DFT results

Li5MnF8 (Cmmm); r²SCAN+U (remark: the magnetic order is undecided); largest atomic magnetic moment 3.28 Bohr magnetons; magnetisation μ_0M 0.34 T; energy advantage of parallel spin alignment over the best alternative arrangement 0.0 meV per magnetic atom
ordered PbSe₀.₇₅S₀.₂₅ (P4/mmm, no. 123); r²SCAN+rVV10; bulk modulus K 56 GPa
Hf2Se3 (Cc); r²SCAN+rVV10; signed spin polarisation of the current (majority +, minority −) 0.00 %; rms Fermi velocity 4.48 10⁵ m/s; lowest Drude plasma frequency in any crystal direction 1.18 eV; resistivity–MFP product 23.2 10⁻¹⁶ Ω m²; ρλ along the best axis 16.3 10⁻¹⁶ Ω m²; resistivity scaling figure of merit ρ_0 × λ (worst axis) 131.6 10⁻¹⁶ Ω m²
ordered Mg₀.₄Cd₀.₂Zn₀.₄Te (I-4m2, no. 119); phonons at Γ and the response to a field (r²SCAN+rVV10); static relative permittivity supplied to AMSET 9.1; effective energy of the polar optical phonons 26 meV
BaGd₂O₄ (Pnma, no. 62), temperature: 300, mass of: Ba, mass: 87.6; Boltzmann equation in r²SCAN, with Ba's mass set to 87.6; mean relative phonon linewidth at 300 K (BTE, r2SCAN, one element's mass changed) 2.60 %; share of κ_lat due to interband phonon tunnelling at 300 K (r2SCAN, Boltzmann equation, mass substitution on one element) 9.07 %; Γ_4ph/Γ_total of heat-carrying phonons at 300 K (r2SCAN, BTE, mass of one element changed) 5.7 %; phonon mean free path at 50% cumulative lattice thermal conductivity at 300 K (BTE, r2SCAN, one element's mass changed) 27.1 nm
PrSn₂ (Cmmm, no. 65); r2SCAN; cell volume per atom 28.6 Å³/atom
CuInSe₄Zn₂ (I-42m, no. 121); DD-r²SCANH with spin-orbit coupling; offset of the lowest direct gap above the band gap computed with DD-r²SCANH 0.00 eV
Cu₄Ga₄Hf₃ (Immm, no. 71); phonons alone in r²SCAN, at 300 K; r2SCAN electron mean free path at 300 K 8.7 nm